First-principles data

the orthorhombic Pd2B(110) surface (space group Pnnm) was studied in RPBE, where its RPBE ΔE_ads(*S) equals -0.64 eV.

Within RPBE, the (100) surface of ε1-Cu3Ge (space group Pmmn) (slab: large) is found to have a RPBE ΔE_ads(*S) of -0.71 eV.

Within RPBE, the (102) surface of ZrCuSiAs (space group P4/nmm) is found to have a RPBE ΔE_ads(*S) of -1.86 eV.

Within RPBE, Ti3Mo2Tc3 (space group Immm) (remark: −2.76 eV and −3.00 eV on other faces) is found to have a RPBE ΔE_ads(*S) of -2.78 eV.

Within RPBE, DyCoSi2 (space group Cmcm) (remark: −2.09 eV on another face) is found to have a RPBE ΔE_ads(*S) of -1.80 eV.

Within RPBE, the hexagonal ScNi5(0001) surface (space group P6/mmm) (slab: large) is found to have a RPBE ΔE_ads(*S) of -2.18 eV.

Within RPBE, the (0001) surface of NbAl2 (space group P63/mmc) (slab: large) is found to have a RPBE ΔE_ads(*S) of -2.44 eV.

Within RPBE, the monoclinic NdCu2Sn2(20-1) surface (space group C2/m) (slab: large) is found to have a RPBE ΔE_ads(*S) of -2.26 eV.

Within RPBE, the monoclinic CuHgAuSnTe3S(001) surface (space group Cm) (remark: relaxed again to a volume 11% larger than its try's) is found to have a RPBE ΔE_ads(*S) of 0.69 eV.

Within RPBE, the orthorhombic CoPd2Te2(100) surface (space group Ibam) (slab: large) is found to have a RPBE ΔE_ads(*S) of -2.298 eV.

Within RPBE, the (0001) surface of Y2C electride (space group R-3m) is found to have a RPBE ΔE_ads(*S) of -3.37 eV.

The (10-2) facet of luberoite (Pt5Se4) (slab: large) was studied in RPBE, where its RPBE ΔE_ads(*S) equals -0.04 eV.

the orthorhombic NiPt2Zn(110) surface (space group Cmmm) (slab: large) was studied in RPBE, where its RPBE ΔE_ads(*S) equals -1.52 eV.

the rhombohedral Er2Cu11Ga6(11-20) surface (space group R-3m) (slab: large) was studied in RPBE, where its RPBE ΔE_ads(*S) equals -2.23 eV.

Within RPBE, the orthorhombic ScMoB4(001) surface (space group Immm) (slab: large) is found to have a RPBE ΔE_ads(*S) of -3.38 eV.

the tetragonal Tb2Mg(103) surface (space group I4/mmm) (slab: large) was studied in RPBE, where its RPBE ΔE_ads(*S) equals -3.33 eV.

Within RPBE, the monoclinic Fe3Pd4(112) surface (space group C2/m) (slab: large) is found to have a RPBE ΔE_ads(*S) of -1.683 eV.